At the r2SCAN+U+rVV10 level, Cs2TlCuBr5 (space group Cmc2_1) shows an energy of formation of -1.23 eV/atom. At the r2SCAN meta-GGA level, NiCu5Zn4 (space group P4/mmm) shows an energy of formation of -0.07 eV/atom. At the r2SCAN meta-GGA level, TlGeF5 (space group C2/c) shows an energy of formation of -2.51 eV/atom. According to r2SCAN meta-GGA, Ni2Pt9In (space group P4/mmm) has an energy of formation of -0.19 eV/atom. At the r2SCAN meta-GGA level, La2Ir3PtGa4 (space group P-4m2) shows an energy of formation of -0.87 eV/atom. According to r2SCAN meta-GGA, NaAu4Ga2 (space group P2_1/c) has an energy of formation of -0.30 eV/atom. According to r2SCAN meta-GGA, Ca3Pt3Cu (space group Cmcm) has an energy of formation of -0.85 eV/atom. At the r2SCAN+rVV10 level, LiAlS3O6Cl4 (space group Pnma) shows an energy of formation of -1.46 eV/atom. According to r2SCAN+rVV10, C18H32Cl2N2O4 (space group P-1) has an energy of formation of -0.28 eV/atom. At the r2SCAN+rVV10 level, Na5SbS4Br2 (space group Amm2) shows an energy of formation of -1.19 eV/atom. According to r2SCAN meta-GGA, NiZnGa (space group Pmmm) has an energy of formation of -0.28 eV/atom. According to r2SCAN+rVV10, Ba6Si2HBr3 (space group C2/m) has an energy of formation of -1.23 eV/atom. At the r2SCAN meta-GGA level, CuMnSn2Se5 (space group Cmc2_1) shows an energy of formation of -0.40 eV/atom. At the r2SCAN+U level, Rb3PuV2O8 (space group P-3m1) shows an energy of formation of -2.65 eV/atom. According to r2SCAN meta-GGA, ZrTi2Pd4P4 (space group Pm) has an energy of formation of -0.96 eV/atom. According to r2SCAN meta-GGA, LuCrOS2 (space group C2/m) has an energy of formation of -2.20 eV/atom. According to r2SCAN meta-GGA, SrZn4Sn3 (space group P4/mmm) has an energy of formation of -0.19 eV/atom. At the r2SCAN meta-GGA level, Ca3Ce2HfP6 (space group C2/m) shows an energy of formation of -1.49 eV/atom. According to r2SCAN+U, veszelyite (Cu2Zn(PO4)(OH)3·2H2O) has an energy of formation of -1.38 eV/atom. At the r2SCAN meta-GGA level, La2Ni2In (space group Cmmm) shows an energy of formation of -0.45 eV/atom. According to r2SCAN meta-GGA, BaMoN3 (space group C2/m) has an energy of formation of -0.71 eV/atom. According to r2SCAN meta-GGA, Mg4Pt5Sb4 (space group R3m) has an energy of formation of -0.69 eV/atom. According to r2SCAN+rVV10, CsTlCaBr6 (space group P312) has an energy of formation of -1.47 eV/atom. At the r2SCAN meta-GGA level, LaNiPdGa2 (space group P4/nmm) shows an energy of formation of -0.71 eV/atom. At the r2SCAN+rVV10 level, C9H12BIO5 (space group P-1) shows an energy of formation of -0.43 eV/atom. According to r2SCAN meta-GGA, MnNiSi (space group P21/m) has an energy of formation of -0.53 eV/atom. According to r2SCAN+U, CdGaWO5 (space group C2/c) has an energy of formation of -1.94 eV/atom. According to r2SCAN+rVV10, SrAcAgSe3 (space group P2_1/m) has an energy of formation of -1.78 eV/atom. At the r2SCAN+U level, CaAcPuO6 (space group P-31c) shows an energy of formation of -3.02 eV/atom. According to r2SCAN meta-GGA, Mn4Pd15Bi (space group P4/mmm) has an energy of formation of -0.34 eV/atom. At the r2SCAN+rVV10 level, Li2SrCdCl6 (space group C2/c) shows an energy of formation of -2.10 eV/atom. At the r2SCAN meta-GGA level, PtAl3 (space group P2_1/m) shows an energy of formation of -0.68 eV/atom.